DFT results

PbAu2Ag in Cmc21, (100)-plane biaxial strain: -2.25% by DFT-PBEsol (remark: doubtful) -> DOS within ~0.2 eV of EF 0.398 states/eV per atom, strain energy per atom 1.309 meV/atom
Cu2Co2Al3 in I4/mmm, under 3 GPa by DFT-r2SCAN (remark: doubtful: two programs disagree under PBEsol) -> DOS within ~0.2 eV of EF 0.444 states/eV per atom